DFT results

At the r2SCAN with HSE06 band edges level, a native lithium interstitial in tetragonal lithium copper oxide (LiCuO) in I4/mmm shows a number of unpaired electrons (q = +1) of 0.00 and a number of unpaired electrons (q = 0) of 1.

According to r2SCAN with HSE06 band edges, lithium replacing calcium in monoclinic calcium zinc oxide (Ca5ZnO6) in C2/m (4g site at (0, 0.34, 0)) has a number of unpaired electrons (q = +1) of 0.00, a number of unpaired electrons (q = 0) of 1 and a number of unpaired electrons (q = -1) of 0.00.

According to r2SCAN with HSE06 band edges, niobium replacing hafnium in cubic HfV2O7 in Pa-3 (remark: further charges may be stable) has a number of unpaired electrons (q = +1) of 0.00 and a number of unpaired electrons (q = 0) of 1.

At the r2SCAN with HSE06 band edges level, nitrogen replacing oxygen in magnesium oxide (MgO) shows a number of unpaired electrons (q = +2) of 3, a number of unpaired electrons (q = +1) of 2, a number of unpaired electrons (q = 0) of 1 and a number of unpaired electrons (q = -1) of 0.00.